Computed values

* C interstitial near the nitrided SiO2/4H-SiC interface on the polar faces, 0.6 Å into the amorphous SiO2 from interface 2, the C face, (000-1), of 4H-SiC against nitrided SiO2, bonded to 1 C + 1 O at charge +2, bonded to 1 C + 1 O + 1 Si at charge -2: TASK (remark: one site in one model; one charge is only metastable; includes a wider rearrangement of the stack; the defect moves or rebonds away from this site; the same calculation in HSE06 missed its lab check) transition level above valence band of 4H-SiC (0/-1) 2.99 eV, transition level above valence band of 4H-SiC (-1/-2) 3.95 eV